Simulation summary

[the study of a defect (r2SCAN, against HSE06's band edges)] cubic SrTiO3 [Pm-3m], interstitial Co: energy of formation of the defect with the Fermi energy at the gap centre, in the growth limit that favours it = 1.77 eV, interstitial formation energy at mid-gap (elemental reference) = 1.77 eV
[the study of a defect (r2SCAN, against HSE06's band edges)] Li3PaSe4 [No. 13], H at an interstitial site: energy of formation of the defect with the Fermi energy at the gap centre, in the growth limit that favours it = 1.28 eV
[the study of a defect (r2SCAN+rVV10, against HSE06's band edges)] Cd2CuGaSe4 [No. 121], Cd interstitial: energy of formation of the defect with the Fermi energy at the gap centre, in the growth limit that favours it = 2.00 eV, interstitial formation energy at mid-gap (elemental reference) = 1.35 eV
[the study of a defect (r2SCAN, against HSE06's band edges)] B4 OZn, Se at an interstitial site: energy of formation of the defect with the Fermi energy at the gap centre, in the growth limit that favours it = 3.98 eV, interstitial formation energy at mid-gap (elemental reference) = 3.98 eV
[the study of a defect (r2SCAN, against HSE06's band edges)] Be2P4SiSn [No. 82], O at an interstitial site: energy of formation of the defect with the Fermi energy at the gap centre, in the growth limit that favours it = 2.88 eV, interstitial formation energy at mid-gap (elemental reference) = -2.09 eV
[the study of a defect (r2SCAN, against HSE06's band edges)] Al2PSb [No. 122], Li at an interstitial site: energy of formation of the defect with the Fermi energy at the gap centre, in the growth limit that favours it = 0.42 eV, interstitial formation energy at mid-gap (elemental reference) = -0.42 eV
[the study of a defect (r2SCAN, against HSE06's band edges)] Al4GeO8 [No. 12], Cu at an interstitial site: energy of formation of the defect with the Fermi energy at the gap centre, in the growth limit that favours it = 1.57 eV, interstitial formation energy at mid-gap (elemental reference) = 1.57 eV
[the study of a defect (r2SCAN+rVV10, against HSE06's band edges)] AlSiTe [R-3m], interstitial Mg: energy of formation of the defect with the Fermi energy at the gap centre, in the growth limit that favours it = 2.75 eV, interstitial formation energy at mid-gap (elemental reference) = 1.46 eV
[the study of a defect (r2SCAN, against HSE06's band edges)] MgHgSi2P4 [I-4], interstitial B: energy of formation of the defect with the Fermi energy at the gap centre, in the growth limit that favours it = 3.86 eV, interstitial formation energy at mid-gap (elemental reference) = 3.05 eV
[the study of a defect (r2SCAN+rVV10, against HSE06's band edges)] MoSe8W3 [No. 187], substitutional C impurity at the Se site: energy of formation of the defect with the Fermi energy at the gap centre, in the growth limit that favours it = 2.46 eV
[the study of a defect (r2SCAN+rVV10, against HSE06's band edges)] MoRe2Se4 [No. 1], substitutional As impurity at the Se site: energy of formation of the defect with the Fermi energy at the gap centre, in the growth limit that favours it = 0.35 eV
[the study of a defect (r2SCAN+rVV10, against HSE06's band edges)] Cu2GeSTe3Zn [No. 8], Mn at an interstitial site: energy of formation of the defect with the Fermi energy at the gap centre, in the growth limit that favours it = 1.78 eV, interstitial formation energy at mid-gap (elemental reference) = 0.59 eV
[the study of a defect (r2SCAN+rVV10, against HSE06's band edges)] Ag2S3 [No. 43], substitutional As impurity at the S site: energy of formation of the defect with the Fermi energy at the gap centre, in the growth limit that favours it = 0.13 eV
[the study of a defect (r2SCAN+rVV10, against HSE06's band edges)] S3Sb4Se3 [No. 26], substitutional P impurity at the Se site: energy of formation of the defect with the Fermi energy at the gap centre, in the growth limit that favours it = 0.64 eV
[the study of a defect (r2SCAN+rVV10, against HSE06's band edges)] InAsSe3 [Cmc21], interstitial S: energy of formation of the defect with the Fermi energy at the gap centre, in the growth limit that favours it = 1.16 eV, interstitial formation energy at mid-gap (elemental reference) = 1.00 eV
[the study of a defect (r2SCAN+rVV10, against HSE06's band edges, with one trapped carrier's self-interaction removed)] SSeSi [No. 14], substitutional Ti impurity at the Si site: energy of formation of the defect with the Fermi energy at the gap centre, in the growth limit that favours it = 0.97 eV
[the study of a defect (r2SCAN, against HSE06's band edges)] YBiO3 [R3c], interstitial N: energy of formation of the defect with the Fermi energy at the gap centre, in the growth limit that favours it = 4.15 eV, interstitial formation energy at mid-gap (elemental reference) = 3.12 eV
[the study of a defect (r2SCAN, against HSE06's band edges)] CaZnSi3O8 [P-1], interstitial Al: energy of formation of the defect with the Fermi energy at the gap centre, in the growth limit that favours it = 4.05 eV, interstitial formation energy at mid-gap (elemental reference) = 0.58 eV
[the study of a defect (r2SCAN, against HSE06's band edges)] Ge4Se3S [Pmn21], Ag on Ge's site: energy of formation of the defect with the Fermi energy at the gap centre, in the growth limit that favours it = -0.41 eV
[the study of a defect (r2SCAN, against HSE06's band edges)] Al4C2SSe [No. 82], substitutional Cr impurity at the Al site: energy of formation of the defect with the Fermi energy at the gap centre, in the growth limit that favours it = 1.37 eV
[the study of a defect (r2SCAN, against HSE06's band edges)] BiO6Y3 [No. 148], substitutional Pd impurity at the Bi site: energy of formation of the defect with the Fermi energy at the gap centre, in the growth limit that favours it = -0.38 eV
[the study of a defect (r2SCAN+rVV10, against HSE06's band edges)] AcCClN2 [No. 11], substitutional B impurity at the C site: energy of formation of the defect with the Fermi energy at the gap centre, in the growth limit that favours it = 1.10 eV
[the study of a defect (r2SCAN+rVV10, against HSE06's band edges)] MoSSe [No. 164], substitutional P impurity at the S site: energy of formation of the defect with the Fermi energy at the gap centre, in the growth limit that favours it = 0.66 eV
[the study of a defect (r2SCAN, against HSE06's band edges)] AlGa7P8 [No. 216], substitutional Cd impurity at the Al site: energy of formation of the defect with the Fermi energy at the gap centre, in the growth limit that favours it = 0.44 eV, defect formation energy at mid-gap on the lowest-energy site under the most favorable growth conditions = 0.44 eV